polar Pca2₁ HfO2 with cation-site fractions of 3.12% Si and 3.12% Ce, stress-free, one quasi-random Hf30SiCeO64 cell, uniform polarization reversal with the polar and spacer layers swapping roles by r2SCAN (remark: not checked against measurements; another path to the same state is lower) → switching barrier 38.8 meV per formula unit
wurtzite Al0.67Sc0.33N alloyed with Ca and Si at 8.33% and 8.33% of the cation sites, respectively, stress-free, one quasi-random Al24Sc16Si4Ca4N48 cell, lowest unconstrained path found for polarization reversal in 48 formula units by LDA (remark: not checked against measurements) → switching barrier 54.1 meV per formula unit
polar orthorhombic (Pca21) HfO2 with Er on 6.25% of the cation sites and compensating vacancies on 1.56% of the O sites, (001) film at -2% biaxial strain, one quasi-random Hf30Er2O63 cell, uniform polarization reversal with oxygen crossing the cation planes, through Pbcm by r²SCAN+rVV10 (remark: not checked against measurements) → switching barrier 145.0 meV per formula unit, energy of the reversed state relative to the start, with the dopants left in place 2.4 meV per formula unit, spontaneous polarization (half the charge switched along c) 66.6 μC/cm²
polar orthorhombic (Pca21) ZrO2 with La on 6.25% of the cation sites and compensating vacancies on 1.56% of the O sites, (001) film at +1% biaxial strain, one quasi-random Zr30La2O63 cell, lowest unconstrained path found for polarization reversal in 32 formula units by PBEsol (remark: not checked against measurements) → switching barrier 16.6 meV per formula unit